Computed values

Formula, Space group, Theory, Energy of formation [eV/atom]
monoclinic ScSbO3, C2/m, SevenNet-0+D3(BJ) (machine-learned potential), -2.5